Task: estimate the r²SCAN+rVV10 result for a surface Al atom (bonded to 3 O, and to O of the adsorbate; 0.6 Å below the adsorbate-free surface's top heavy atom) beside reacted MeOH (split into CH3O (on Al) and H (on O)) on clean a-Al2O3 slab (coverage 0.90 per nm²) (remark: one small patch, and a learned potential made the glass; other products may be lower).
Answer: d_min(Al–O) 1.68 Å, distance from Al to its farthest bonded O neighbor 1.89 Å and interatomic distance of the Al-O bond (substrate to adsorbate) 1.73 Å